DFT (r2SCAN) gives a neutral barium vacancy defect in BaPt$_{2}$Zn$_{2}$ (I4/mmm) (supercell size: 25 atoms) a density of states N(E) averaged over approximately E$_{F}$ ± 0.4 eV of 0.338 states/eV per atom.

DFT (r2SCAN) predicts that a gallium dopant on a cadmium site (site 1 of 5) in Cd$_{5}$HgS$_{3}$Se$_{3}$ (Cm) (1 out of 15) has a unit-cell edge length a of 15.73 Å, a cell parameter along the b axis of 4.252 Å, a c of 10.12 Å, an avg. dopant–NN distance (4 neighbors) of 2.417 Å and a change in average atomic volume of -0.173 %.

mBEEF gives the (1 0 0) surface of BaInGa$_{2}$Ge (C2) (7.2 Å thick film) (remark: doubtful) a density of states N(E) averaged over approximately E$_{F}$ ± 0.2 eV of 0.329 states/eV per atom.

DFT (r2SCAN) gives a scandium dopant on a copper site (site 2 of 2) in Cu$_{3}$Nb$_{2}$O$_{8}$ (P-1) (16.7% Sc substitution) (remark: not the ground state) a unit-cell edge length a of 5.213 Å.

DFT-PBEsol predicts that the (1 1 0) surface of CaMgY$_{2}$ (P4/mmm) (7.9 Å thick film) has an electron work function of 3.09 eV.

DFT-PBEsol predicts that a neutral Ca interstitial in Ca3Mg8La (R3m) (48-atom cell) has a density of states N(E) averaged over approximately E$_{F}$ ± 0.4 eV of 0.739 states/eV per atom.

DFT-PBEsol gives a (001) slab of AgNiO$_{2}$ (~7 Å thick, indexed on the ordered crystal's axes, outermost Ag replaced by Cu) an electron work function of 4.93 eV.

optPBE-vdW predicts that the (1 0 0) surface of ordered Cs$_{0.5}$Rb$_{0.5}$SbS$_{2}$ (C2) (19.7 Å thick film) (remark: doubtful: it includes the strain energy of another functional's geometry) has a surface energy γ of 0.30 J/m^2.

DFT (r2SCAN) predicts that a bromine dopant on a tellurium site in La$_{2}$BiTe (R-3m) (1 out of 7) has a substitution energy E$_{sub}$ of 0.53 eV.

r²SCAN+D3(BJ) predicts that Ca$_{4}$Ag$_{2}$Ga (R-3m) has a mean atomic volume of 27.2 A^3/atom.

DFT-PBEsol predicts that SrCaAg3 (Cmcm) has a θ$_{D}$^el of 196.1 K.

TM gives the (1 0 0) surface of LaPtGe$_{3}$ (I4mm) (6.7 Å thick film) an electron work function of 3.97 eV.

DFT-PBEsol gives the (1 1 1) surface of L12-ordered CoPt$_{3}$ (4.4 Å thick film) a magnetic moment of 0.74 μB per atom.

DFT-PBEsol predicts that ordered BeSn$_{0.5}$Si$_{0.5}$As$_{2}$ (I-4) has a Voigt–Reuss–Hill shear modulus of 48.64 GPa, a Young's modulus (Voigt–Reuss–Hill average) of 119.6 GPa, a single-crystal elastic constant C11 of 121.3 GPa, a single-crystal elastic constant C12 of 51.29 GPa, a single-crystal elastic constant C13 of 49.49 GPa and a single-crystal elastic constant C33 of 120.3 GPa.

hybrid DFT (HSE06) gives a (111) slab of Tl2PtCl6 (thallium chloroplatinate) (Fm-3m, #225) (22.4 Å thick film) a calculated energy band gap of 3.05 eV.

rev-vdW-DF2 gives a (110) slab of Ba$_{2}$MgAu (~8 Å thick, indexed on the ordered crystal's axes, outermost Au replaced by Ag) a density of states N(E) averaged over approximately E$_{F}$ ± 0.2 eV of 1.138 states/eV per atom.

DFT (LDA) gives a neutral aluminum-on-antimony antisite (site 2 of 2) in ordered AlP$_{0.25}$As$_{0.25}$Sb$_{0.5}$ (R3m) (supercell size: 32 atoms) (remark: doubtful) a net μ$_{spin}$ per cell of 0.072 μB.

HSE12s gives Hf3Rh2PdAl3 (P31m) a density of states N(E) averaged over approximately E$_{F}$ ± 0.4 eV of 0.371 states/eV per atom.

PBEsol+D3(BJ) predicts that Cs$_{2}$CaCdI$_{6}$ (P-3m1) (remark: doubtful: it includes the strain energy of another functional's geometry) has a formation enthalpy of -1.62 eV per atom.

hybrid DFT (HSE06) predicts that Ba3SnN (P63/mmc) has a calculated energy band gap of 0.00 eV.

DFT-PBEsol gives a tungsten dopant on a calcium site in powellite (CaMoO$_{4}$) (1 out of 4) (remark: doubtful: it includes the strain energy of another functional's geometry) a substitution energy E$_{sub}$ of 6.74 eV.

vdW-DF2 gives a neutral Cu vacancy in SrCuAs (I41md) (54-atom cell, from the pure elements) (remark: doubtful: it includes the strain energy of another functional's geometry) a defect formation enthalpy ΔH$_{f}$ of 0.10 eV.

DFT (r2SCAN) gives Mg3PtPd2Zn3 (P-62m) a unit-cell edge length a of 7.502 Å and a c of 2.872 Å.

SOGGA predicts that the (100) surface of MnVSb2O8 (Cmmm) (9.7 Å film) has a magnetic moment of 0.28 μB per atom.